DFT results

r2SCAN+U gives spinel cadmium ferrite (at 600 K) a phonon frequency at 50% of cumulative κ_lat (grain size 100 nm) of 74 cm^-1 and a phonon frequency at 90% of cumulative κ_lat (grain size 100 nm) of 229 cm^-1. r2SCAN+rVV10 predicts that orthorhombic BaZn₂Sb₂ in Pnma (at 300 K) has a phonon frequency at 50% of cumulative κ_lat (grain size 100 nm) of 46 cm^-1 and a phonon frequency at 90% of cumulative κ_lat (grain size 100 nm) of 97 cm^-1. r2SCAN predicts that AuInS2 in R-3m (at 300 K) has a phonon frequency at 50% of cumulative κ_lat (grain size 100 nm) of 51 cm^-1 and a phonon frequency at 90% of cumulative κ_lat (grain size 100 nm) of 143 cm^-1. r2SCAN predicts that MgCr4Se8 in F-43m (at 300 K) has a phonon frequency at 50% of cumulative κ_lat (grain size 100 nm) of 43 cm^-1 and a phonon frequency at 90% of cumulative κ_lat (grain size 100 nm) of 107 cm^-1.